Calculated properties

Gd(SH)S (space group P2_1/m) was studied in r2SCAN, where its convex hull distance ΔE_hull equals 0.0 meV atom⁻¹, its atomisation energy per atom equals 4.60 eV atom⁻¹ and its D_calc equals 4.68 g/cc.